[optB88-vdW//r2SCAN+rVV10] bare amorphous HfO2, (1-ethyl-1,4-cyclohexadiene)(ethylbenzene)ruthenium adsorbed, 1.19 nm² cell (remark: not checked against measurements; one patch of a glass that a learned potential made): energy change on adsorption of the intact molecule (negative if bound) = -1.72 eV
[r2SCAN+rVV10] W (110), bare, MoOF4 adsorbed on a full inhibitor layer of butanethiol (bound by BuSH → C4H9S* + ½ H2; 6.1 per nm²), 1.48 nm² supercell (remark: not checked against measurements; the adsorbed precursor is ionized, so this holds only at about one per cell): energy change on adsorption of the intact molecule (negative if bound) = -1.28 eV
[r2SCAN+rVV10] pristine amorphous Al2O3, (1-ethyl-1,4-cyclohexadiene)(ethylbenzene)ruthenium adsorbed, 1.11 nm² supercell (remark: crowded by its periodic images; includes a rearrangement of the surface; one patch of a glass that a learned potential made): energy change on adsorption of the intact molecule (negative if bound) = -1.79 eV
[rev-vdW-DF2//r2SCAN+rVV10] bare TiN(100), H2 adsorbed on a full inhibitor layer of iodoethane (bound by EtI → C2H5* + I*; 1.7 per nm²), 1.78 nm² cell (remark: r2SCAN+rVV10 missed its lab check on layers' densities and losses): energy change on adsorption of the intact molecule (negative if bound) = -0.23 eV
[optB88-vdW//r2SCAN+rVV10] Mo (110), bare, MoCl5 adsorbed on a full inhibitor layer of phenylphosphonic acid (bound by PhPO3H2 → PC6H6O3* + ½ H2; 2.0 per nm²), less one molecule per cell,, 1.54 nm² supercell (remark: not checked against measurements): energy change on adsorption of the intact molecule (negative if bound) = -6.58 eV
[HSE06-D3(BJ)//r2SCAN+rVV10] wurtzite CoO(0001) with 5.7 bridging OH per nm² (a model of cobalt's native oxide), carrying the product of RuCp2 → C10H9Ru* + H* (by C-H scission, and then H2O leaves to the gas, taking the surface's OH with it), H2 adsorbed, 1.40 nm² cell (remark: not checked against measurements; the precursor's own reaction is doubtful): energy change on adsorption of the intact molecule (negative if bound) = -0.13 eV
[r2SCAN+rVV10] bare Ru(0001), H2 adsorbed on a full inhibitor layer of butanoic acid (bound by nPrCOOH → C4H7O2* + ½ H2; 6.3 per nm²), 1.57 nm² cell (remark: this method missed its lab check on layers' densities and losses): energy change on adsorption of the intact molecule (negative if bound) = -0.50 eV
[rev-vdW-DF2//r2SCAN+rVV10] pristine C54-TiSi2(001), H2 adsorbed on a full inhibitor layer of pyridine (bound by pyridine → C5H4N* + H*; 3.8 per nm²), 1.57 nm² supercell (remark: r2SCAN+rVV10 missed its lab check on layers' densities and losses; the slab has a lower form): energy change on adsorption of the intact molecule (negative if bound) = -0.14 eV
[optB88-vdW//r2SCAN+rVV10] non-crystalline SiO2 with 4.1 surface OH groups per square nanometer, bis(ethylcyclopentadienyl)ruthenium adsorbed on a full inhibitor layer of phenylphosphonic acid (bound by PhPO3H2 + OH* → PC6H6O3* + H2O; 3.4 per nm²), 1.45 nm² supercell (remark: not checked against measurements; one patch of a glass that a learned potential made; the slab has a lower form): energy change on adsorption of the intact molecule (negative if bound) = -0.88 eV
[rev-vdW-DF2//r2SCAN+rVV10] bare cubic TaN(100), distorted, trichloro(cyclopentadienyl)hafnium adsorbed, 1.54 nm² cell (remark: not checked against measurements; a structure isn't fully relaxed; its electronic state is in doubt; the ideal slab's distortion is peculiar to this cell): energy change on adsorption of the intact molecule (negative if bound) = -3.13 eV
[optB88-vdW//r2SCAN+rVV10] amorphous MoO3 with 4.1 OH per nm² (a model of molybdenum's native oxide), H2 adsorbed on a full inhibitor layer of ethanol (bound by EtOH + OH* → C2H5O* + H2O; 3.4 per nm²), 1.46 nm² cell (remark: r2SCAN+rVV10 missed its lab check on layers' densities and losses; one patch of a glass that a learned potential made): energy change on adsorption of the intact molecule (negative if bound) = -0.17 eV
[rev-vdW-DF2//r2SCAN+rVV10] bare Cu(111), bis(cyclopentadienyl)dimethylhafnium adsorbed on a full inhibitor layer of butanethiol (bound by BuSH → C4H9S* + ½ H2; 6.1 per nm²), 1.48 nm² cell (remark: not checked against measurements): energy change on adsorption of the intact molecule (negative if bound) = -0.42 eV
[r2SCAN+rVV10] Co (0001), bare, H2 adsorbed on a full inhibitor layer of acetic acid (bound by AcOH → C2H3O2* + ½ H2; 6.8 per nm²), 1.47 nm² supercell (remark: this method missed its lab check on layers' densities and losses; includes a rearrangement of the surface): energy change on adsorption of the intact molecule (negative if bound) = -0.02 eV
[ωB97M-V//r2SCAN+rVV10] Si(100)-(2×1), with one H on each dimer atom, carrying the product of Si-H* + Ru(cymene)(chd) → Si-Ru(cymene)(chd·H)*, H2 adsorbed, 1.18 nm² supercell (remark: not checked against measurements; the precursor's own reaction is doubtful): energy change on adsorption of the intact molecule (negative if bound) = -0.09 eV
[rev-vdW-DF2//r2SCAN+rVV10] bare Rh(111), tetrakis(dimethylamido)hafnium adsorbed on a full inhibitor layer of butanethiol (bound by BuSH → C4H9S* + ½ H2; 7.0 per nm²), less one molecule per cell,, 0.99 nm² cell (remark: not checked against measurements; its electronic state is in doubt; r2SCAN+rVV10's magnetism here may be an artefact; the reference layer relaxed to a lower form): energy change on adsorption of the intact molecule (negative if bound) = -0.58 eV
[rev-vdW-DF2//r2SCAN+rVV10] Cu2O(100) with 5.6 bridging OH per nm² (a model of copper's native oxide), carrying the product of O-H* + Mo(MeCp)(CO)2(NO) → O-Mo(CO)2(NO)* + MeCpH, H2 adsorbed, 1.43 nm² supercell (remark: not checked against measurements): energy change on adsorption of the intact molecule (negative if bound) = -0.08 eV
[r2SCAN+rVV10] Si0.5Ge0.5(100)-(2×1), with one H on each dimer atom, (tert-butyl)phosphine adsorbed, 1.22 nm² cell (remark: not checked against measurements; one random arrangement of the alloy): energy change on adsorption of the intact molecule (negative if bound) = -0.35 eV
[optB88-vdW//r2SCAN+rVV10] disordered RuO2 adlayer on Ru(0001) with surface OH coverage of 3.8 per nm² (model of native RuOx on Ru), bis(ethylcyclopentadienyl)ruthenium adsorbed on a full inhibitor layer of bis(dimethylamino)dimethylsilane (bound by SiMe2(NMe2)2 + H* → SiC4H12N* + C2H7N; 1.9 per nm²), 1.57 nm² supercell (remark: not checked against measurements; its electronic state is in doubt; one patch of a glass that a learned potential made): energy change on adsorption of the intact molecule (negative if bound) = -1.00 eV
[rev-vdW-DF2//r2SCAN+rVV10] Ta (110), bare, MoCl5 adsorbed on a full inhibitor layer of aniline (bound by aniline → C6H6N* + ½ H2; 2.4 per nm²), 1.23 nm² supercell (remark: not checked against measurements; the adsorbed precursor is ionized, so this holds only at about one per cell): energy change on adsorption of the intact molecule (negative if bound) = -2.01 eV
[rev-vdW-DF2//r2SCAN+rVV10] hydroxyl-covered wurtzite ZnO(0001) (bridging OH coverage 5.6 nm⁻²), HfCl4 adsorbed on a full inhibitor layer of aniline (bound by aniline + OH* → C6H6N* + H2O; 4.9 per nm²), less one molecule per cell,, 1.44 nm² supercell (remark: not checked against measurements; the polar slab has an unscreened field): energy change on adsorption of the intact molecule (negative if bound) = -0.48 eV
[ωB97M-V//r2SCAN+rVV10] amorphous WO3 with 4.1 OH per nm² (a model of tungsten's native oxide), carrying the product of MoF6 → MoF5* + F*, H2 adsorbed, 1.46 nm² cell (remark: not checked against measurements; one patch of a glass that a learned potential made; the precursor's own reaction is doubtful): energy change on adsorption of the intact molecule (negative if bound) = -0.15 eV
[r2SCAN+rVV10] a-Ta2O5 (4.7 OH nm⁻²) bearing O-Ru(cymene)(chd·H)* from O-H* + Ru(cymene)(chd) → O-Ru(cymene)(chd·H)*, H2 adsorbed, 1.27 nm² supercell (remark: not checked against measurements; one patch of a glass that a learned potential made; the slab has a lower form): energy change on adsorption of the intact molecule (negative if bound) = -0.14 eV
[rev-vdW-DF2//r2SCAN+rVV10] bare WC(0001), W termination, tetrakis(dimethylamido)hafnium adsorbed on a full inhibitor layer of aniline (bound by aniline → C6H6N* + ½ H2; 3.4 per nm²), less one molecule per cell,, 0.88 nm² supercell (remark: not checked against measurements; crowded by its periodic images; the layer has a lower form): energy change on adsorption of the intact molecule (negative if bound) = -1.02 eV
[rev-vdW-DF2//r2SCAN+rVV10] GaN(0001) with 0.75 ML OH + 0.25 ML H2O on the surface Ga atoms, MoCl5 adsorbed, 1.05 nm² supercell (remark: not checked against measurements; a lower, reacted state exists; includes a surface proton's move; the polar slab has an unscreened field; the slab has a lower form): energy change on adsorption of the intact molecule (negative if bound) = -1.69 eV